Calculated properties

At the r²SCAN level, Cu$_{3}$Pd$_{3}$Hf$_{2}$ (R32) shows a mean interband ε2 from 800 to 2500 nm of 9.8.
According to r²SCAN, IrYLa$_{2}$Sr (P4/mmm) has a mean interband ε2 from 800 to 2500 nm of 27.
According to r²SCAN, Al$_{3}$Zn$_{2}$Hf$_{3}$ (Cmcm) has a mean interband ε2 from 800 to 2500 nm of 37.
At the r²SCAN level, Ag$_{4}$CuCa$_{5}$ (P4/mmm) shows a mean interband ε2 from 800 to 2500 nm of 3.7.